Computed values

At the HSE06+D3(BJ) level, monoclinic Al3GaSn4Te4 [Pm, monoclinic] shows a formation energy from the elements of -0.21 eV/atom.